r2SCAN predicts that Na2HfF6 (Immm) has a hole mass (harmonic mean over directions) of 3.830 m_e, a shear modulus (Hill average) of 31.92 GPa, a Young's modulus (Hill average) of 81.60 GPa, a Poisson's ratio (Hill average) of 0.278 and a longitudinal speed of sound in a polycrystal of 4.525 km/s. HSE06+D3(BJ) predicts that C$_{4}$H$_{12}$I$_{2}$CuN$_{20}$ (P4nc) has a hole mass (harmonic mean over directions) of 1.091 m_e and a largest spin moment on one atom of 0.748 μB. LDA predicts that CdSn2O3 (P4mm) (remark: doubtful: the gap is so narrow that the bands may be inverted) has a hole mass (harmonic mean over directions) of 0.814 m_e. vdW-DF predicts that In4Ga2Se5S (P3m1) (at 2 GPa) has a hole mass (harmonic mean over directions) of 0.183 m_e. vdW-DF-cx predicts that LaYAl2O6 (P4/mmm) (remark: doubtful) has a hole mass (harmonic mean over directions) of 0.850 m_e. r2SCAN gives SrCa$_{2}$WN$_{4}$ (Pmn2$_{1}$) (remark: doubtful) a hole mass (harmonic mean over directions) of 1.802 m_e. mTASK predicts that BePb$_{3}$S$_{4}$ (I$\bar{4}$2m) has a hole mass (harmonic mean over directions) of 0.495 m_e. PBEsol gives MgIn$_{2}$HfO$_{6}$ (R$\bar{3}$) a hole mass (harmonic mean over directions) of 1.633 m_e. BEEF-vdW gives Rb$_{3}$KCu$_{2}$As$_{2}$ (Pm) (with the lattice vectors of Rb$_{3}$KCu$_{2}$P$_{2}$) (remark: doubtful) a hole mass (harmonic mean over directions) of 2.023 m_e. mBEEF gives IrNTe (P2$_{1}$/c) a hole mass (harmonic mean over directions) of 0.674 m_e. rev-vdW-DF2 predicts that SnBiSbTe$_{4}$ (P2$_{1}$/m) (remark: doubtful: the gap is so narrow that the bands may be inverted) has a hole mass (harmonic mean over directions) of 0.071 m_e. r2SCAN gives Li$_{3}$NbS$_{2}$Se$_{2}$ (Cmm2) (remark: doubtful) a hole mass (harmonic mean over directions) of 1.878 m_e. HSE06 predicts that BaGa$_{2}$GeO$_{6}$ (R$\bar{3}$) (remark: doubtful) has a hole mass (harmonic mean over directions) of 1.607 m_e. SCAN predicts that C$_{4}$H$_{8}$N$_{2}$O$_{3}$ (P2$_{1}$) (at 1 GPa) has a hole mass (harmonic mean over directions) of 2.264 m_e. revTPSS gives BiSbSe$_{3}$ (Cc) a hole mass (harmonic mean over directions) of 0.557 m_e. TASK gives B$_{7}$N$_{4}$P$_{3}$ (I$\bar{4}$m2) (remark: doubtful) a hole mass (harmonic mean over directions) of 0.299 m_e. r2SCAN gives Ca4Zr3O10 (I4/mmm) (at 2 GPa) a hole mass (harmonic mean over directions) of 1.407 m_e. TASK gives PbFBr (Cmcm) (remark: doubtful) a hole mass (harmonic mean over directions) of 0.629 m_e. r2SCAN+D3(BJ) predicts that CO$_{2}$ (R$\bar{3}$c) (at 1 GPa) (remark: doubtful) has a hole mass (harmonic mean over directions) of 4.037 m_e. r2SCAN gives Y2S2Se (C2/m) a hole mass (harmonic mean over directions) of 0.502 m_e and an energy relative to the Immm order of 23.60 meV/atom. WC predicts that TlVF$_{8}$ (Amm2) (uniaxially strained by +2% along [001], zero transverse strain) has a hole mass (harmonic mean over directions) of 4.180 m_e. r2SCAN+D3(BJ) gives Al$_{4}$S$_{4}$BrClI$_{2}$ (P1) (remark: doubtful) a hole mass (harmonic mean over directions) of 0.724 m_e. SCAN+rVV10 predicts that Rb3NbO4 (I-42m) (+3% biaxial strain in the (100) plane) (remark: doubtful) has a hole mass (harmonic mean over directions) of 4.176 m_e. PBEsol predicts that Mg$_{4}$Mo$_{3}$WN$_{8}$ (Imm2) (under biaxial strain of -1% in the (001) plane) has a hole mass (harmonic mean over directions) of 0.384 m_e, an energy relative to the unstrained cell of 3.777 meV/atom and a mean in-plane stress, positive in tension of -6.190 GPa.